First-principles data

- reaction MoO2(acac)2(g) + 2 N2H4(g) → Mo(s) + 4 HCN(g) + 6 CO(g) + 9 H2(g), acac: acetylacetonate: ωB97M-V with measured sublimation enthalpies (remark: this method missed its lab check) enthalpy of reaction at 298 K 9.57 eV
- reaction RuCl2(CO)3(g) → Ru(s) + Cl2(g) + 3 CO(g): CCSD(T) with measured sublimation enthalpies enthalpy of reaction at 298 K 2.89 eV
- reaction IrCp(CO)2(g) + 5/8 N2H4(g) → Ir(s) + 3/4 CpH(g) + 5/4 HCN(g) + 2 CO(g) + 7/8 H2(g): CCSD(T) with measured sublimation enthalpies enthalpy of reaction at 298 K 1.68 eV
- reaction RhCp(CO)2(g) + 12 H2O(g) → Rh(s) + 7 CO2(g) + 29/2 H2(g): ωB97M(2) with measured sublimation enthalpies (remark: the same calculation in ωB97M-V missed its lab check) enthalpy of reaction at 298 K 3.31 eV